DFT results

At the DFT-r2SCAN level, the (001) CdBaO₂ surface (Pnma) shows a surface energy of 0.91 J/m².
According to DFT-r2SCAN, the (01-15) AlGaO₃ surface (R32) has a surface energy of 1.89 J/m².
According to DFT-r2SCAN, the (0001) Sn₂Ni₂Mg surface (P-3m1) (spin-unpolarized) has a surface energy of 0.98 J/m².
At the DFT-r2SCAN level, the (131) surface of Sc5Se6 (C2/m) shows a surface energy of 0.50 J/m².
According to DFT-r2SCAN, the (31-1) Mo₂Hf₂C₃ surface (C2/m) has a surface energy of 1.96 J/m².
According to DFT-r2SCAN, the (11-22) RhZnLa₃S₇ surface (P6₃) (remark: may be polar) has a surface energy of 0.77 J/m².
According to r²SCAN+rVV10, the (010) surface of BaDyCuTe3 (Cmcm) has a surface energy of 0.61 J/m².
According to DFT-r2SCAN, the (101) AlBeTa₄ surface (P4/mcc) has a surface energy of 2.93 J/m².
At the DFT-r2SCAN level, the (211) GaAcO₃ surface (Pm-3m) shows a surface energy of 1.39 J/m².
According to DFT-r2SCAN, the (331) surface of Heusler Rh2MnSn (Fm-3m) has a surface energy of 1.71 J/m².
At the DFT-r2SCAN level, the (10-12) Ti₂ZrN surface (P6₃/mmc) shows a surface energy of 1.93 J/m².
According to r²SCAN+rVV10, the (110) surface of Ag2CdGeS4 (I-4) has a surface energy of 0.63 J/m².
At the DFT-r2SCAN level, the (031) surface of NaBa3O (Amm2) shows a surface energy of 0.23 J/m².
At the DFT-r2SCAN level, the (010) Nb₁₆Ba₃O₂₃ surface (Cmmm) shows a surface energy of 0.83 J/m².
According to DFT-r2SCAN, the (001) Al₇Cr surface (Cmmm) has a surface energy of 1.09 J/m².
At the r²SCAN+rVV10 level, the (001) In₃AgSb₂Se₂ surface (P-4m2) shows a surface energy of 0.30 J/m².
According to DFT-r2SCAN, the (001) surface of YSiH (Cmcm) has a surface energy of 1.14 J/m².
According to DFT-r2SCAN, the (10-10) Nb₄SiC₃ MAX phase surface has a surface energy of 1.99 J/m².
At the DFT-r2SCAN level, the (111) Ga₁₆Co₃Y₄ surface (P4/mmm) (spin-unpolarized) shows a surface energy of 1.31 J/m².
At the DFT-r2SCAN level, the (20-1) surface of brannerite-type ZnV2O6 (C2/m) shows a surface energy of 0.75 J/m².
At the DFT-r2SCAN level, the (011) surface of K3Se5 (P1) shows a surface energy of 0.16 J/m².
At the r²SCAN+rVV10 level, the (100) In₂MgTe₄ surface (I-4) shows a surface energy of 0.52 J/m².
According to DFT-r2SCAN, the (101) SnCdAsP surface (I2₁2₁2₁) has a surface energy of 0.62 J/m².
At the r²SCAN+rVV10 level, the (100) ZnHPO₄·H₂O surface (P-1) shows a surface energy of 0.47 J/m².
According to r²SCAN+rVV10, the (101) Sn₄S₅ surface (I4/m) (remark: perhaps lowered by a distortion) has a surface energy of 0.28 J/m².
At the r²SCAN+rVV10 level, the (0001) Ca₂AsCl surface (R-3m) (remark: may be polar) shows a surface energy of 0.88 J/m².
At the DFT-r2SCAN level, the (210) B20 OsSi surface shows a surface energy of 2.42 J/m².
According to r²SCAN+rVV10, the (10-12) ZnLaGeH surface (P3m1) (remark: may be polar) has a surface energy of 1.35 J/m².
At the DFT-r2SCAN level, the (021) Sn₃Au₂Ba₃ surface (Cmcm) shows a surface energy of 0.61 J/m².
According to DFT-r2SCAN, the (503) RuBi₁₂O₂₀ surface (I23) (remark: perhaps lowered by a distortion) has a surface energy of 0.56 J/m².
At the DFT-r2SCAN level, the (110) surface of Cs3AlO3 (P21/c) shows a surface energy of 0.27 J/m².
According to DFT-PBEsol, the (111) CrMgB₄ surface (Pbam) has a surface energy of 2.78 J/m².